DFT results

compound, symmetry, functional, r2SCAN-based critical temperature within the isotropic Migdal–Eliashberg formalism [K]
Ni2Sc5, C2/c, isotropic Eliashberg theory in r2SCAN, 3.8
In2AsS, P4/mmm, isotropic Eliashberg theory in r2SCAN, 0.8